Zn3S2Se in P3m1 by r2SCAN => hole effective mass m_h* harmonically averaged over directions 0.428 m0
hafnium zirconate (HfZrO4) in Pc by PBEsol => hole effective mass m_h* harmonically averaged over directions 1.811 m0
InGe2SbS5, sheet, +3.6% biaxial strain in its plane by LDA => hole effective mass m_h* harmonically averaged over directions 0.521 m0
CsTlFBr in P4mm by PBE (remark: doubtful) => hole effective mass m_h* harmonically averaged over directions 0.641 m0
InGaS2 in P-3m1 by PBE+D3(BJ) => hole effective mass m_h* harmonically averaged over directions 0.320 m0, Voigt–Reuss–Hill shear modulus 18.41 GPa, polycrystalline Young's modulus (Hill) 46.26 GPa, elastic stiffness constant C11 88.33 GPa, elastic stiffness constant C12 26.61 GPa
NaCu7O4 in P2/m by PBEsol => hole effective mass m_h* harmonically averaged over directions 0.820 m0
K3Sb2Cl9 in P321, +3% biaxial strain parallel to (0001) by r2SCAN => hole effective mass m_h* harmonically averaged over directions 0.780 m0, strain energy per atom 1.168 meV per atom, average in-plane stress (tensile positive) 0.296 GPa
In2Ga3AlN6 in Cm, +1.5% biaxial strain parallel to (100) by PBEsol => hole effective mass m_h* harmonically averaged over directions 0.282 m0, strain energy per atom 5.860 meV per atom, average in-plane stress (tensile positive) 5.008 GPa
KScHf2O6 in Amm2 by SCAN => hole effective mass m_h* harmonically averaged over directions 1.757 m0
Sr2HfGeO6 in Fm-3m, with the lattice vectors of Sr2HfSnO6 by PBEsol (remark: doubtful) => hole effective mass m_h* harmonically averaged over directions 1.229 m0
Ba4Y2ScAlSe10 in Cm by optB88-vdW => hole effective mass m_h* harmonically averaged over directions 0.493 m0
CrO3 in Ama2, +2% uniaxial strain along [100] by r2SCAN+D3(BJ) (remark: doubtful) => hole effective mass m_h* harmonically averaged over directions 2.147 m0
PHF2 in P212121, -0.75% biaxial strain in the (001) plane by r2SCAN+D3(BJ) => hole effective mass m_h* harmonically averaged over directions 1.105 m0, strain energy per atom 0.525 meV per atom, average in-plane stress (tensile positive) -0.252 GPa
La2YAl3O9 in P-3m1, uniaxial strain ∥ [11-20]: -0.8% by PBE (remark: doubtful) => hole effective mass m_h* harmonically averaged over directions 0.883 m0
15R-carborundum, uniaxial strain ∥ [0001]: +0.5% by GFN1-xTB (tight binding) => hole effective mass m_h* harmonically averaged over directions 1.001 m0, strain energy per atom 0.378 meV per atom, axial stress under uniaxial loading (tensile positive) 2.126 GPa [measured: SiC (6H, P63mc): hole mass 1 m_e (p-type, Hall measurements)]
LiBiV4O12 in P-1, under 5 GPa by LAK => hole effective mass m_h* harmonically averaged over directions 0.942 m0
SnPtS4 in P3m1, +0.8% biaxial strain parallel to (0001) by LDA (remark: doubtful) => hole effective mass m_h* harmonically averaged over directions 1.110 m0
SnSiO4 in P-42_1m, with the lattice vectors of SnGeO4 by PBE => hole effective mass m_h* harmonically averaged over directions 1.723 m0
BaAl2HfO6 in P4/mmm by PBEsol => hole effective mass m_h* harmonically averaged over directions 1.988 m0
tetragonal PbTiO3 in P4mm, +1.6% biaxial strain in the (110) plane by mBJ => hole effective mass m_h* harmonically averaged over directions 0.611 m0
BaCaHf2O6 in Pmm2 by PBEsol (remark: doubtful) => hole effective mass m_h* harmonically averaged over directions 1.512 m0
SnGeSSe in Pm, under biaxial strain of +3% in the (001) plane, other dimensions fixed by rVV10 => hole effective mass m_h* harmonically averaged over directions 0.452 m0, strain energy per atom 10.96 meV per atom, average in-plane stress (tensile positive) 2.122 GPa
Mg3Zn5Te8 in Pmm2, Pmm2 order with 54% unlike pairs by PBEsol => hole effective mass m_h* harmonically averaged over directions 0.254 m0
InGaAsP in Cm, under biaxial strain of -3% in the (010) plane, other dimensions fixed by SCAN => hole effective mass m_h* harmonically averaged over directions 0.156 m0
proustite (silver orthothioarsenite), uniaxial strain ∥ [0001]: +1.5% by PBEsol => hole effective mass m_h* harmonically averaged over directions 0.489 m0, strain energy per atom 0.141 meV per atom, axial stress under uniaxial loading (tensile positive) 0.155 GPa
CdZn5O6 in Cm, +0.8% biaxial strain parallel to (100) by PBE => hole effective mass m_h* harmonically averaged over directions 0.302 m0, strain energy per atom 0.758 meV per atom, average in-plane stress (tensile positive) 1.274 GPa
WMoTeSe3 in P1, uniaxial strain ∥ [001]: +2%, transverse dimensions constant by rVV10 (remark: doubtful: it relaxed to a cell whose proportions differ from the given one's by over 8%) => hole effective mass m_h* harmonically averaged over directions 1.028 m0, strain energy per atom 4.105 meV per atom, axial stress under uniaxial loading (tensile positive) 2.827 GPa
gallium mononitride (GaN) in P6_3/mmc by MS2 (remark: doubtful) => hole effective mass m_h* harmonically averaged over directions 1.664 m0 [measured: GaN (wurtzite, P63mc): hole mass 0.8 m_e]
lead zirconate titanate 50/50 (Pb2ZrTiO6) in Amm2 by r2SCAN => hole effective mass m_h* harmonically averaged over directions 0.575 m0
ditantalum pentoxide (Ta2O5) in Pmm2, uniaxial strain ∥ [001]: +1%, transverse dimensions constant by vdW-DF-C09 => hole effective mass m_h* harmonically averaged over directions 1.772 m0
HfZrTi2O8 in C222, +4.5% biaxial strain in the (001) plane, other dimensions held by PW91 (remark: doubtful) => hole effective mass m_h* harmonically averaged over directions 3.685 m0
Cd6Se3TeS2 in P2 by r2SCAN => hole effective mass m_h* harmonically averaged over directions 0.497 m0